Formula, Symmetry, Method, Result
Sc4Ni2Cu3, P-3m1, DFT (r2SCAN), plasma frequency 3.60 eV; rms Fermi velocity 3.54 ×10⁵ m/s; resistivity times mean free path 14.7 ×10⁻¹⁶ Ω m²; lowest plasma frequency 3.22 eV; highest plasma frequency 3.77 eV; resistivity times mean free path along best axis 13.4 ×10⁻¹⁶ Ω m²
CaRhBi2, P4/nmm, r²SCAN+rVV10, nearest neighbours (Rh–Bi) 2.71 Å; nearest neighbours (Bi–Bi) 3.20 Å; nearest neighbours (Ca–Rh) 3.26 Å
hafnium diarsenide, Pnma, DFT (r2SCAN), elastic constant (C11) 217 GPa; elastic constant (C12) 84.9 GPa; elastic constant (C13) 65.1 GPa; elastic constant (C22) 206 GPa; elastic constant (C23) 65.2 GPa; elastic constant (C33) 241 GPa
SrMgAgIn2, Imm2, DFT (r2SCAN), reflectance (450 nm) 55 %; reflectance (550 nm) 59 %; reflectance (633 nm) 56 %; reflectance (650 nm) 55 %